Calculated properties

With r2SCAN, we obtain for monoclinic RbSeO₂F (space group Pc, no. 7) a net spin moment of 0.0 μ_B/atom.
With PBEsol, we obtain for orthorhombic Ru₂Sc₃Ge₃ (space group Cmcm, no. 63) a net spin moment of 0.0 μ_B/atom.
Calculations on BiTaO4 (space group C2/c) with HSE06 yield a net spin moment of 0.0 μ_B/atom.
With r2SCAN, we obtain for orthorhombic ZnLiKO₂ (space group Pnma, no. 62) a net spin moment of 0.0 μ_B/atom.
With PBEsol, we obtain for hexagonal NiYSi (space group P6̄m2, no. 187) a net spin moment of 0.0 μ_B/atom.
With r²SCAN+rVV10, we obtain for monoclinic TlCsO (space group C2/m, no. 12) a net spin moment of 0.0 μ_B/atom.
With r2SCAN, we obtain for triclinic NbRbO₃ a net spin moment of 0.0 μ_B/atom.
With r2SCAN, we obtain for monoclinic GaIr₃YSi (space group C2/m, no. 12) a net spin moment of 0.0 μ_B/atom.
Calculations on monoclinic ScLuK₂S₄ (space group P2/c, no. 13) with HSE06 yield a net spin moment of 0.0 μ_B/atom.
Calculations on BaMoO4 (space group P-6) with r2SCAN yield a net spin moment of 0.0 μ_B/atom.
Calculations on tetragonal Sc₄Se₄S (space group I4/m, no. 87) with PBEsol yield a net spin moment of 0.0 μ_B/atom.
With r2SCAN, we obtain for orthorhombic RuCeGeSi (space group Cmcm, no. 63) a net spin moment of 0.0 μ_B/atom.
Calculations on monoclinic Zn₄Sb₂S₇ (space group Cm, no. 8) with r²SCAN+rVV10 yield a net spin moment of 0.0 μ_B/atom.
Calculations on SrAuSn3 (space group I4mm) with r2SCAN yield a net spin moment of 0.0 μ_B/atom.
With PBE, we obtain for cubic ZnCuLiSi (space group F4̄3m, no. 216) a net spin moment of 0.0 μ_B/atom.
With r2SCAN, we obtain for monoclinic TiCuKS₃ (space group C2/m, no. 12) a net spin moment of 0.0 μ_B/atom.
With r2SCAN, we obtain for monoclinic GaAlO3 (space group C2/m) a net spin moment of 0.0 μ_B/atom.
With r2SCAN, we obtain for tetragonal TaTi₂Ge (space group P4/mmm, no. 123) a net spin moment of 0.0 μ_B/atom.
Calculations on triclinic SnI₃Cl₃ (space group P1̄, no. 2) with r²SCAN+rVV10 yield a net spin moment of 0.0 μ_B/atom.
Calculations on tetragonal MgCs₂I₄ (space group I4/mmm, no. 139) with r²SCAN+rVV10 yield a net spin moment of 0.0 μ_B/atom.
Calculations on rhombohedral BiLi₃Se₂Br₂ (space group R3̄m, no. 166) with r²SCAN+D4 yield a net spin moment of 0.0 μ_B/atom.
With HSE06, we obtain for Rb2AuGaF6 (space group I4/mmm) a net spin moment of 0.0 μ_B/atom.
With r2SCAN, we obtain for orthorhombic HgRbAs (space group Cmcm, no. 63) a net spin moment of 0.0 μ_B/atom.
With r²SCAN+rVV10, we obtain for beta-Li₂SO₄ a net spin moment of 0.0 μ_B/atom.